Calculated properties

HSE06 predicts that ordered PbSe₁.₅S₀.₅ (Fmm2) has an energy of formation of -0.3 eV/atom.
PET-OMat-S+D3(BJ) (machine-learned potential) predicts that CdGePAs (I2₁2₁2₁) has an energy of formation of 0.0 eV/atom.
AM05 gives Ti₄RhAu₃ (I4/mmm) (remark: doubtful: it includes the strain energy of another functional's geometry) an energy of formation of -0.5 eV/atom.
PBEsol gives SrIn2SnO6 (R3) an energy of formation of -1.9 eV/atom.
rMS-RPBEl gives Cs₄H₄TeSSe₂ (Cm) (remark: doubtful: it relaxed to a cell whose proportions differ from the given one's by over 8%) an energy of formation of -0.7 eV/atom.
SevenNet-0 (machine-learned potential) gives CaLaPtCu (Amm2) an energy of formation of -0.7 eV/atom.
HSE06 gives Sr₂AgAuO₄ (C2/m) an energy of formation of -1.5 eV/atom.
PET-OMAD-S (machine-learned potential) predicts that In₂ScAlAs₄ (R3m) has an energy of formation of -0.4 eV/atom.
r²SCAN gives V2AuC (R3m) an energy of formation of -0.4 eV/atom.
r²SCAN-L predicts that CaMoB₄ (P6/mmm) has an energy of formation of -0.4 eV/atom.
PET-MAD-S 1.6 (machine-learned potential) gives In3Al2P4Bi (R3m) an energy of formation of -0.3 eV/atom.
BEEF-vdW gives ordered Sn₀.₂₅Ge₀.₇₅S₂ (C2/m) an energy of formation of -0.3 eV/atom.